Q: What does r2SCAN give for monoclinic Cs4Si2As3P (space group Cm)?
A: The mean interatomic distance between phosphorus and its 2 nearest neighbouring atoms is 2.278 Å and the mean interatomic distance between arsenic and its 2 nearest neighbouring atoms is 2.394 Å.

Task: estimate the r2SCAN result for monoclinic SrAlSiP3 (space group P21).
Answer: mean interatomic distance between phosphorus and its 2 nearest neighbouring atoms 2.280 Å

Task: estimate the HSE06 result for monoclinic BaP3 (space group P21/c).
Answer: mean interatomic distance between phosphorus and its 2 nearest neighbouring atoms 2.193 Å

Task: estimate the r2SCAN result for Sr2Al2Si2P5N (space group P1).
Answer: mean interatomic distance between phosphorus and its 2 nearest neighbouring atoms 2.284 Å